{"formula": "VScZnO4", "sg": "C2/m", "xc": "r2SCAN+U", "conduction-band effective mass [m0]": 2.30}
{"formula": "Cu5Pd6Te", "sg": "Immm", "xc": "r2SCAN", "bulk modulus B_0 [GPa]": 158}
{"formula": "Al3Mo4Y2C3", "sg": "C2/c", "xc": "r2SCAN", "V/N [Å3/atom]": 15.0}
{"formula": "C8H5NO2", "sg": "P-1", "xc": "r2SCAN+rVV10", "m*_h (5° off [11−1]) [m0]": 1.2, "effective mass of holes at 8° to the a-axis [m0]": 8.8, "hole effective mass m_h* at 29° from the b* axis [m0]": 42}
{"formula": "BaSm2Ti3O10", "sg": "Cmcm", "xc": "r2SCAN", "Pugh ratio (K/G)": 2.10, "longitudinal elastic wave velocity (v_l) [km s⁻¹]": 6.37, "transverse sound velocity [km s⁻¹]": 3.44, "mean sound speed [km s⁻¹]": 3.84, "Debye temperature [K]": 486, "κ_min [W/m-K]": 1.3}
{"formula": "TaNi12Sn3", "sg": "P4/mmm", "xc": "r2SCAN", "bare Drude plasma energy [eV]": 2.06, "unscreened plasma energy (minimum over polarisation directions) [eV]": 1.33, "energy of the lowest-lying plasmon [eV]": 16.73, "−Re(ε)/Im(ε) at a wavelength of 633 nm": 0.45, "solar absorptance of an opaque sample [%]": 37, "daylight transmittance of a 10 nm film [%]": 23}
{"formula": "Sn2ZnBeAs4", "sg": "I-4", "xc": "HSE06", "calculated energy band gap [eV]": 1.15}
{"formula": "Ir4NiCo", "sg": "Cmc2_1", "xc": "r2SCAN", "E_form [eV per atom]": 0.05}
{"formula": "CrLiGe2O6", "sg": "C2/c", "xc": "r2SCAN+U", "valence-band effective DOS at room temperature [cm^-3]": 4.4e+20, "spacing between the uppermost valence band and the next one of like spin [eV]": 0.06, "separation of the valence-band edges of the two spin channels [eV]": 1.08}
{"formula": "NaAl2O2(PO4)", "sg": "C2/c", "xc": "HSE06", "calculated energy band gap [eV]": 6.43}
{"formula": "VPbCsO4", "sg": "P2_1/m", "xc": "r2SCAN shifted to the HSE06 gap", "refractive index at 33° from [001] at a wavelength of 589 nm": 1.91, "refractive index n along [010] at λ = 589 nm": 1.93, "index of refraction at 589 nm along a principal axis tilted 16° from a": 1.99}
{"formula": "GaRhLa3", "sg": "C2/m", "xc": "r2SCAN", "net spin moment [Bohr magnetons per atom]": 0.03}
{"formula": "NiIrSbO6", "sg": "P42nm", "xc": "r2SCAN+U", "spacing between the uppermost valence band and the next one of like spin [eV]": 0.00}
{"formula": "Er4Te4O26S4", "sg": "P-1", "xc": "r2SCAN", "number of 5d electrons per erbium atom in filled states": 1.2, "normalized first moment of the occupied Er 5d projected density of states about the VBM [eV]": -3.60, "number of 5s electrons per tellurium atom in filled states": 1.4, "normalized first moment of the occupied Te 5s projected density of states about the VBM [eV]": -7.62, "number of 5p electrons per tellurium atom in filled states": 1.9, "normalized first moment of the occupied Te 5p projected density of states about the VBM [eV]": -3.66}
{"formula": "ordered Ca2Ge0.5Si0.5", "sg": "R-3m", "xc": "r2SCAN", "bulk modulus B_0 [GPa]": 39}
{"formula": "AuO", "sg": "C2/m", "xc": "r2SCAN+rVV10", "electric field gradient (EFG) V_zz at oxygen nuclei [×10²¹ V/m²]": -12.5, "O-site field-gradient asymmetry parameter": 0.02, "modulus of the oxygen nuclear quadrupole coupling e²Qq/h [MHz]": 7.74, "highest zero-field quadrupole resonance frequency of the O nuclei [MHz]": 2.32}